Calculated properties

- Ca₃Ag₃PAs₂ (P6̄), (0001) biaxial strain, ε = +2.4%: r2SCAN+D3(BJ)-ATM energy relative to the unstrained cell 9.361 meV/atom, mean in-plane stress, positive in tension 2.950 GPa
- Nb₆AlSiC₄ (P6̄m2), sheared by +1.5% between the [112̄0] and [11̄00] axes: PET-MAD-S 1.6 (machine-learned potential) energy relative to the unstrained cell 0.868 meV/atom, shear stress 1.465 GPa
- GaAlN2 (R3m), +4.5% shear strain between [11-20] and [1-100]: PBEsol energy relative to the unstrained cell 9.085 meV/atom, shear stress 5.920 GPa
- ordered Sn₀.₅Ge₀.₂₅Si₀.₂₅ (Pmm2), uniaxial [100] strain of -2.25%: GFN1-xTB (tight binding) energy relative to the unstrained cell 2.726 meV/atom, uniaxial stress, positive in tension -1.190 GPa
- cubic SrTiO₃, -4.5% strain along the [111] axis, no transverse cell relaxation: PBEsol energy relative to the unstrained cell 27.58 meV/atom, uniaxial stress, positive in tension -17.09 GPa
- TiVCo2Si2 (P21/m), -1% biaxial strain in the (001) plane: MACE-MPA-0 (machine-learned potential) energy relative to the unstrained cell 2.191 meV/atom, mean in-plane stress, positive in tension -2.797 GPa
- SrHfO₃ (Imma), (001) biaxial strain, ε = +3%: WC energy relative to the unstrained cell 21.86 meV/atom, mean in-plane stress, positive in tension 8.267 GPa
- Sn₂CSiO₈ (C2), (100) biaxial strain, ε = +1%: PBE energy relative to the unstrained cell 0.179 meV/atom, mean in-plane stress, positive in tension 0.436 GPa
- beta-Ta (P4₂/mnm), (001) biaxial strain, ε = +1%: SevenNet-0 (machine-learned potential) energy relative to the unstrained cell 2.116 meV/atom, mean in-plane stress, positive in tension 1.760 GPa
- willemite-II Si₃N₄ (I4̄3d), uniaxial [111] strain of +1.2%: GFN1-xTB (tight binding) energy relative to the unstrained cell 1.509 meV/atom, uniaxial stress, positive in tension 3.860 GPa
- TaAs (I4₁md), (001) biaxial strain, ε = -1.5%: PBE energy relative to the unstrained cell 7.573 meV/atom, mean in-plane stress, positive in tension -4.703 GPa
- TlI, nanosheet, isotropic in-plane strain of +0.5%: SevenNet-0 (machine-learned potential) energy relative to the unstrained cell 0.216 meV/atom, mean in-plane stress, positive in tension 0.106 N/m